MS-PBEl run on LaRuIn4, (001) film, about 15 Å thick (on the ordered crystal's own axes) finished: vacuum work function = 3.24 eV
r2SCAN+rVV10 run on (11-20)-oriented rhombohedral Zr3NbN4 surface (space group R-3m), thickness t = 6.4 Å finished: vacuum work function = 2.97 eV
BEEF-vdW run on TiPd, (010) film, about 11 Å thick (on the ordered crystal's own axes) finished: vacuum work function = 4.33 eV
SCAN+rVV10 run on (100)-oriented tetragonal FeCuAl surface (space group P4/nmm), thickness t = 7.3 Å finished: vacuum work function = 4.01 eV
HISS run on (001)-oriented orthorhombic Ir5Rh4 surface (space group Immm), thickness t = 11.4 Å finished: vacuum work function = 5.75 eV
DFT (PBEsol) run on Fe4CoPt3 (space group I4/mmm), (100) surface, 5.6 Å film finished: vacuum work function = 5.01 eV
r2SCAN meta-GGA run on NiAgZn4, (100) surface slab, thickness ≈ 13 Å, indexed as {001} in the underlying tetragonal cell, Li substituted for the outermost Zn finished: vacuum work function = 2.87 eV
HISS run on (100)-oriented tetragonal Fe8Pt surface (space group I4/mmm), thickness t = 12.8 Å finished: vacuum work function = 3.79 eV
HSE12s run on (311)-oriented cubic BaBi3 surface (space group Pm-3m), thickness t = 7.6 Å finished: vacuum work function = 3.57 eV
DFT (PBEsol) run on (100)-oriented tetragonal SrMgZnGe2 surface (space group I-4m2), thickness t = 6.6 Å finished: vacuum work function = 3.84 eV
DFT-LDA run on tin dioxide, In_Sn in a sheet, site fraction 1/12 finished: vacuum work function = 8.54 eV
TM run on MgRu2Sn2 (space group P4/mbm), (100) surface, 11.2 Å film finished: vacuum work function = 4.41 eV
r2SCAN meta-GGA run on RhPt4Al5 (space group P4/m), (110) surface, 9.5 Å film finished: vacuum work function = 4.54 eV
DFT (PBEsol) run on (10-10)-oriented hexagonal Y2Ni3Cu surface (space group P6_3/mmc), thickness t = 13.2 Å finished: vacuum work function = 3.12 eV
DFT (PBEsol) run on (110)-oriented cubic PtGaGe surface (space group F-43m), thickness t = 8.4 Å finished: vacuum work function = 4.81 eV
DFT (PBEsol) run on IrCo (space group I41/amd), (001) surface, 9.3 Å film (remark: doubtful) finished: vacuum work function = 5.37 eV
DFT (PBEsol) run on (001)-oriented tetragonal Au8Cu surface (space group I4/mmm), thickness t = 3.9 Å (remark: doubtful) finished: vacuum work function = 5.25 eV
HLE17 run on (001)-oriented orthorhombic HfNb2Sb surface (space group Cmcm), thickness t = 7.1 Å finished: vacuum work function = 4.27 eV
GAM run on (100)-oriented monoclinic Ni4ZnAl surface (space group C2/m), thickness t = 7.6 Å finished: vacuum work function = 4.47 eV
r2SCAN+SOC run on (001)-oriented triclinic Sc2GeTe4 surface (space group P-1), thickness t = 6.4 Å finished: vacuum work function = 5.59 eV
r2SCAN meta-GGA run on (110)-oriented tetragonal Ta4Mn surface (space group I4/m), thickness t = 15.3 Å finished: vacuum work function = 4.13 eV
EV93 run on (11-20)-oriented trigonal Zr3NbAl2C2 surface (space group P3m1), thickness t = 8.1 Å finished: vacuum work function = 2.66 eV
r2SCAN meta-GGA run on Ca5PdAg4 (space group P4/mmm), (101) surface, 14.1 Å film finished: vacuum work function = 3.20 eV
DFT (PBEsol) run on (100)-oriented tetragonal CaPtCuGa2 surface (space group P4/nmm), thickness t = 8.5 Å finished: vacuum work function = 4.01 eV
DFT (PBEsol) run on LaPd4Sn6, (001) surface slab, slab thickness of about 10 Å, indexed in the ordered cell, Sn atoms nearest the surface replaced with Pb finished: vacuum work function = 4.06 eV
HSE06 hybrid DFT run on Y4CoPd (space group C2/c), (110) surface, 12.7 Å film finished: vacuum work function = 3.20 eV
HISS run on (001)-oriented orthorhombic EuIrSn2 surface (space group Cmcm), thickness t = 11.2 Å finished: vacuum work function = 4.14 eV
DFT-LDA run on ordered SnS1.5Te0.5, neutral V_Te in a sheet, 36-atom supercell (remark: doubtful) finished: vacuum work function = 5.23 eV
DFT-LDA run on (11-20)-oriented trigonal PdPtGe surface (space group P3m1), thickness t = 8.1 Å finished: vacuum work function = 5.02 eV
HSE06 hybrid DFT run on (100)-oriented monoclinic Pt2Pd8Bi surface (space group C2/m), thickness t = 13.8 Å finished: vacuum work function = 5.15 eV
DFT (PBEsol) run on CaTl3 (space group Pm-3m), (111) surface, 16.5 Å film finished: vacuum work function = 3.56 eV
DFT (PBEsol) run on SrLaNiO4 (space group I4mm), (100) surface, 5.7 Å film (remark: doubtful) finished: vacuum work function = 3.87 eV